When Cu replacing Ni (CuNi) in Rb2CaNiF6 (space group No. 225) (1 out of 4) is calculated with HSE, the theoretical gap between filled and empty levels is 4.114 eV, the net spin moment of the cell is 7 μB and the largest spin moment on one atom is 1.797 μB.

We ran AM05 on Mn substituting for Cu in stannite Cu2HgGeS4 (space group I-42m) (1 in 8) (remark: doubtful: the moment doesn't fit the electron count, so bands are partly filled on this k-mesh) and found that its theoretical gap between filled and empty levels is 0.000 eV.

When Si replacing Ga (SiGa) (site 4 of 5) in Ga5Al3Te3Se5 (space group No. 156) (1 out of 15) is calculated with HSE06+D3(BJ), the theoretical gap between filled and empty levels is 0.000 eV.

We ran r²SCAN on P replacing O (PO) (site 1 of 4) in PbB4O7 (space group No. 31) (1 out of 28) and found that its theoretical gap between filled and empty levels is 1.152 eV.

We ran HSE on P replacing Te (PTe) in Y2Se2Te (space group No. 71) (1 out of 7) and found that its theoretical gap between filled and empty levels is 1.200 eV, its net spin moment of the cell is 1 μB and its largest spin moment on one atom is 0.635 μB.

When S replacing Te (S_Te) (site 4 of 4) in Mo3VSe4Te4 (space group No. 156) (25% S substitution) is calculated with r2SCAN+rVV10, the theoretical gap between filled and empty levels is 0.000 eV.

We ran HISS on a neutral Sb-site vacancy (VSb) (site 1 of 3) in InAl5P3Sb3 (space group No. 156) (48-atom simulation cell) and found that its theoretical gap between filled and empty levels is 0.000 eV.

When a neutral In vacancy (4-fold site) in In2GaAlO6 (space group P1) (30-atom cell) is calculated with HSE06@PBE, the theoretical gap between filled and empty levels is 1.379 eV, the net spin moment of the cell is 3 μB and the largest spin moment on one atom is 0.450 μB.